Simulation summary

1. PdAuSb2 in P-3m1, pressure: 1 GPa: r²SCAN density of states within about 0.2 eV of the Fermi level 0.391 states/eV per atom, mean Fermi velocity 8.009 10⁵ m/s
2. Sr2Pt4Si3 in I-4m2, -1% biaxial strain parallel to (100): r²SCAN volume 19.3 Å³ per atom